Simulation summary

monoclinic InGaZnO4 in P2/m, no. 10, Hf-on-In substitution complexed with a Zn vacancy defect, Ga and Zn ordered in rows, charge 0, spin 1/2, on the In site with 6 O at a mean 2.19 Å, about C1 symmetry, nucleus: Ga with 5 O at 1.87 to 2.18 Å, 1.89 Å from the atom with the most spin | HSE (remark: this charge is never the stable one) | e²qQ/h for ⁶⁹Ga: -10.3 MHz | η_EFG: 0.55 | Voronoi spin population of the atom: -0.009 electrons | s-projected spin magnetization within the atom's PAW sphere: -0.006 electrons | p contribution to the site's PAW-sphere spin magnetisation: -0.010 electrons | atomic d spin population ρ_d (PAW sphere): 0.002 electrons
hexagonal GaN, Zn-on-Ga substitution, charge 0, spin 1/2, about Cs symmetry, nucleus: Ga with 4 N at 1.93 to 1.95 Å, 1.95 Å from the atom with the most spin | HSE | e²qQ/h for ⁶⁹Ga: 8.55 MHz | η_EFG: 0.56 | Voronoi spin population of the atom: -0.004 electrons | s-projected spin magnetization within the atom's PAW sphere: -0.005 electrons | p contribution to the site's PAW-sphere spin magnetisation: -0.007 electrons | atomic d spin population ρ_d (PAW sphere): 0.008 electrons
monoclinic Ga2O3, As-on-O substitution, charge +2, spin 1/2, on the O site with 3 Ga at a mean 1.91 Å, about C1 symmetry, nucleus: Ga with 3 O at 1.80 to 1.84 Å and 1 As at 2.31 Å, 2.31 Å from the atom with the most spin | PBEsol on HSE06 geometries (remark: this charge is never the stable one) | e²qQ/h for ⁶⁹Ga: 20.5 MHz | Voronoi spin population of the atom: 0.008 electrons